Calculated properties

formula, system, method, remark, result
amorphous oxide with a metal composition of In:Ga:Zn = 1:1:2, "O vacancy with one H 4.3 Å away (charge 0; as H on metal; the missing O was bonded to 2 In and 2 Zn; the metals nearest to the vacant site are Zn at 1.9 Å, In at 2.1 Å, Zn at 2.2 Å, Zn at 2.6 Å and Zn at 3.2 Å)", LAK on r2SCAN geometries, not checked against measurements; a learned potential made the glass; it may ionize in a larger cell; this form is never the stable one in HSE06, "rms EPR linewidth ΔB_rms (whole pattern, In, Ga and H hyperfine structure) 129.0 mT; standard deviation of the complete electron paramagnetic resonance line shape from hyperfine coupling to all indium, gallium and hydrogen nuclei but the single largest contributor 14.7 mT; participation ratio P of the spin distribution (~160-atom cell, whole cell = 1) 0.093"
a-In-Ga-O (cation ratio In:Ga = 1:5), "O vacancy holding one H (charge 0; as H on metal; the missing O was bonded to 4 Ga; nearest metals Ga at 1.9 Å, Ga at 2.1 Å, Ga at 2.5 Å, Ga at 2.5 Å and Ga at 2.6 Å)", DFT-r2SCAN, not checked against measurements; a learned potential made the glass; it may ionize in a larger cell; this form is never the stable one in HSE06, "rms EPR linewidth ΔB_rms (whole pattern, In, Ga and H hyperfine structure) 103.7 mT; standard deviation of the complete electron paramagnetic resonance line shape from hyperfine coupling to all indium, gallium and hydrogen nuclei but the single largest contributor 24.5 mT; participation ratio P of the spin distribution (~180-atom cell, whole cell = 1) 0.028"